Simulation summary

r²SCAN+rVV10 predicts that NaBaPS4 in P21/m, #11 has a nearest neighbours (P–S) of 2.02 Å, a nearest neighbours (Na–S) of 2.92 Å and a nearest neighbours (Ba–S) of 3.17 Å.

r²SCAN+rVV10 shifted to the HSE06 gap gives Sr2MgSb2 in Cmc21, #36 a calculated onset above band gap of 0.39 eV, an onset of direct absorption at 10 per μm of 2.43 eV, a direct absorption at 589 nm of 2.8 per μm and an efficiency of an ideal solar cell 0.5 μm thick by direct absorption of 20.4 %.

r²SCAN predicts that Ta3SnB2 in P63/mmc has a reflectance (450 nm) of 47 %, a reflectance (550 nm) of 50 %, a reflectance (633 nm) of 51 % and a reflectance (650 nm) of 51 %.

r²SCAN + spin-orbit coupling gives NaBiMgS3 in P21/m a valence spin splitting of 0.00 meV, a valence spin splitting coefficient α of 0.00 eV Å, a conduction spin splitting of 0.00 meV and a conduction spin splitting coefficient α of 0.00 eV Å.

r²SCAN+rVV10 gives Cs5P2I in I4/mcm, #140 a nearest neighbours (P–P) of 2.30 Å, a nearest neighbours (Cs–P) of 3.44 Å and a nearest neighbours (Cs–I) of 3.90 Å.

r²SCAN gives NiPd3Sn6 in P21/c, #14 a states at the Fermi level of 0.38 per eV per atom.

r²SCAN + spin-orbit coupling gives C7H8N2O2 in P-1, #2 a valence spin splitting of 0.00 meV, a valence spin splitting coefficient α of 0.00 eV Å, a conduction spin splitting of 0.00 meV and a conduction spin splitting coefficient α of 0.00 eV Å.

r²SCAN gives CsHo(SeO4)2 in P-3, #147 an electron mass (in the ab plane) of 0.59 m_e and an electron mass (along c) of 0.72 m_e.

HSE06 predicts that Cs2U3TaO12 in C2/m has a calculated least direct gap of 2.86 eV.

r²SCAN predicts that Sc3VO in P4/mmm, #123 has a volume of 17.6 Å³ per atom.

r²SCAN gives LiLaSn2 in Cmcm, #63 a formation energy of -0.71 eV per atom.

r²SCAN predicts that LuFeC2 in Amm2 has a states at the Fermi level per eV per atom of its element (Lu 5d) of 0.24, a states at the Fermi level per eV per atom of its element (Lu 4f) of 0.003, a states at the Fermi level per eV per atom of its element (Fe 3d) of 1.11 and a states at the Fermi level per eV per atom of its element (C 2p) of 0.11.

r²SCAN+rVV10 shifted to the HSE06 gap predicts that Cd(NH3)2F2 in C2/m, #12 has a refractive index at long wavelengths of 1.55, an electronic permittivity of 2.42, a refractive index at 589 nm of 1.57, a birefringence at long wavelengths of 0.031, a birefringence at 589 nm of 0.034 and a Abbe number of 67.

r²SCAN gives Ti5IrPd4 in P4/mmm a mean Bader charge (Ti) of 1.32 e, a mean Bader charge (Ir) of -1.61 e and a mean Bader charge (Pd) of -1.24 e.

r²SCAN predicts that the 193Ir Mössbauer resonance in Sc4IrAl in F-43m, #216 has an isomer shift against Ir metal (Ir) of 2.88 mm/s.

r²SCAN gives YP5O14 in Pnma, #62 a formation energy of -2.54 eV per atom.

r²SCAN predicts that Cs2CdSnO4 in I-4, #82 has a calculated least direct gap of 2.46 eV and a calculated band gap with spin-orbit coupling of 2.46 eV.

r²SCAN gives Ti2NbIn in P4/mmm an electrons per atom (filled shells, In 5p) of 2.5 and a band centre from the Fermi level (filled shells, In 5p) of -2.47 eV.

r²SCAN+rVV10 shifted to the HSE06 gap predicts that Na2Y2UTe6 in C2/m, #12 has a refractive index at long wavelengths of 2.59, an electronic permittivity of 6.71, a refractive index at 589 nm of 2.93, a birefringence at long wavelengths of 0.252, a birefringence at 589 nm of 0.482 and an onset of direct absorption at 1 per μm of 1.79 eV.

r²SCAN+U predicts that BaAcCrO4 in I4mm, #107 has an electron mass (in the ab plane) of 0.48 m_e and an electron mass (along c) of 0.82 m_e.

r²SCAN predicts that Co5Si in C2/m, #12 has a site moments (Si) of -0.05 μB.

r²SCAN gives La2RuIr3Sb4 in P-4m2, #115 a permittivity at 633 nm (ε1) of 5.5 and a permittivity at 633 nm (ε2) of 18.

r²SCAN gives HfTi2AlN in P4/mmm, #123 a wavelength (dip in reflectance) of 690 nm and a reflectance (dip in reflectance) of 44 %.

r²SCAN predicts that TiSb2 in I4/mcm, #140 has an electrons per atom (filled shells, Ti 3d) of 3.0, a band centre from the Fermi level (filled shells, Ti 3d) of -1.77 eV, an electrons per atom (filled shells, Sb 5s) of 1.7, a band centre from the Fermi level (filled shells, Sb 5s) of -9.61 eV, an electrons per atom (filled shells, Sb 5p) of 3.4 and a band centre from the Fermi level (filled shells, Sb 5p) of -3.35 eV.